Calculated properties

orthorhombic Ga4NAs3 [Amm2], neutral vacancy on the As sublattice (VAs) (site 2 of 2), 32-atom supercell, referenced to the pure elements by DFT (PBEsol) → formation energy 1.33 eV
monoclinic Na3ErCl6 [P21/c], (010) surface, film thickness 3.6 Å by DFT (PBEsol) → largest spin moment on one atom 2.727 μB
beta-Y2Si2O7, substitutional Ag on the Y site (AgY), 25% Ag substitution by HSE06 hybrid DFT → calculated widest gap near the Fermi level 3.819 eV, calculated gap between filled and empty levels 1.450 eV, net spin moment of the cell 2 μB, largest spin moment on one atom 0.858 μB
rhombohedral Zr2ZnN [R-3m], (11-20) surface, film thickness 4.9 Å by HSE06 hybrid DFT (remark: doubtful: it includes the strain energy of another functional's geometry) → surface energy 1.87 J/m2
orthorhombic V3Cu [Cmmm] by PET-MAD-S 1.6 (machine-learned potential) → bulk modulus 157 GPa
monoclinic Sc3Ag2Ga4 [C2/m] by r2SCAN+rVV10 → formation energy -0.55 eV/atom
tetragonal Sc4ZrRh5 [P4/mmm] by DFT (PBEsol) → volume 16.4 Å³/atom
tetragonal Pb4MgSe4S [I4] by PET-MAD-S 1.6 (machine-learned potential) → elastic Debye temperature 197.4 K
In2Al6AsPSb6 [Cm] by SevenNet-0 (machine-learned potential) → longitudinal speed of sound in a polycrystal 4.083 km/s, transverse speed of sound in a polycrystal 1.980 km/s, elastic Debye temperature 214.7 K
triclinic Sn5Ge2Si5 [P1], substitutional Ga on the Sn site (GaSn) (site 1 of 5), site fraction 1/10 by r2SCAN meta-GGA → lattice constant a 4.123 Å, lattice constant b 7.261 Å, lattice constant c 11.10 Å, mean distance from the doped site to its 4 nearest neighbours 2.498 Å, change in volume per atom -2.479 %
tetragonal Co2CuSi2 [P4/mbm], substitutional Sn on the Si site (SnSi), site fraction 1/12 by r2SCAN meta-GGA → density of states within about 0.4 eV of the Fermi level 0.335 states/eV per atom
tetragonal Sc2ZrAl5 [I4/mmm], (100) surface, film thickness 4.1 Å by HSE06 hybrid DFT → work function 3.83 eV
MnFeAl2, (110) surface slab, ~8 Å thick, outermost Fe replaced by Co by HSE06 hybrid DFT → density of states within about 0.2 eV of the Fermi level 0.335 states/eV per atom, spin polarisation near the Fermi level -7.53 %, largest spin moment on one atom 3.876 μB
tetragonal V7Pt [I4/mmm], (100) surface, film thickness 10.5 Å by HSE06 hybrid DFT (remark: doubtful: it includes the strain energy of another functional's geometry) → surface energy 2.92 J/m2
trigonal La2YO3 [P-3m1], neutral vacancy on the La sublattice (VLa), 24-atom supercell, referenced to the pure elements by BEEF-vdW (remark: doubtful: it includes the strain energy of another functional's geometry) → formation energy 1.06 eV
monoclinic ordered In0.5Al0.5Se [Cc], (010) surface, film thickness 4.3 Å by r2SCAN meta-GGA → electron affinity 3.34 eV